r²SCAN predicts that hexagonal Ag₅Au₃Sn₄O₁₂ [No. 189] (wavelength: 633, thickness: 10) has a 633 nm reflectivity contrast between light polarizations of 4 points.